DFT results

rhombohedral LaFeO3 in R-3c, spins 90° spiral; PBEsol; computed energy band gap: 0.00 eV
TiCo in Pm-3m, -2% biaxial strain in the (110) plane; rev-vdW-DF2; density of states within about 0.2 eV of the Fermi energy: 1.240 states/eV per atom; mean carrier speed at the Fermi energy: 3.220 10⁵ m/s; degree of spin polarisation around EF: 2.77 %; maximum site-projected spin moment: 0.540 Bohr magnetons
hexagonal PtAg3 in P6_3/mmc, started as Cmcm; PBEsol; formation energy per atom: 0.18 eV/atom
hexagonal AlB5N5As in P-6m2; LDA; orientationally averaged effective hole mass (harmonic average): 0.107 m_0